DFT results

rev-vdW-DF2 predicts that S migration (inward) at NbSi₂(101̄2) (Si termination) (1.0 S/nm², most stable surface site → most stable subsurface site within the top 2.15 Å) (remark: not checked against measurements; a lower route may have been missed; rough, as the saddle is mainly a motion of other atoms; the saddle leads to a state with a displaced host atom) has a zero-point correction to the barrier of -0.01 eV and a rate prefactor (300 °C) of 4.2e+12 s⁻¹.